Calculated properties

We ran AM05 on CsCl-type MgRh (remark: doubtful) and found that its DOS near E_F (about ±0.2 eV) is 0.637 states/eV per atom.
When Mg6Zn2CN (P4/mmm, tetragonal) (+1.6% biaxial strain in the (100) plane) is calculated with DFT-r2SCAN, the DOS near E_F (about ±0.2 eV) is 0.320 states/eV per atom.
When CuAl (R-3m, rhombohedral) is calculated with DFT-PBEsol, the DOS near E_F (about ±0.2 eV) is 0.346 states/eV per atom and the mean Fermi velocity ⟨v_F⟩ is 8.873 10⁵ m/s.
When Ti3VSi2Ge2 (Pmmm) (at 4 GPa) is calculated with DFT-r2SCAN, the DOS near E_F (about ±0.2 eV) is 0.570 states/eV per atom.